3R-MoSSe (space group R3m); HSE06@PBE; computed E$_g$^dir: 2.227 eV
rock-salt YBi (space group Fm-3m); DFT (LDA); N(E) within ~0.2 eV of E$_F$: 0.152 states/eV per atom; mean Fermi velocity ⟨v$_F$⟩: 6.910 10⁵ m/s
V$_3$Fe$_3$Ga$_2$C$_2$ (space group P$\bar{4}$m2); DFT-PBE; net spin moment: 0.5 μB per atom
half-Heusler TbNiSb (space group F-43m); DFT-PBEsol; net spin moment: 2.0 μB per atom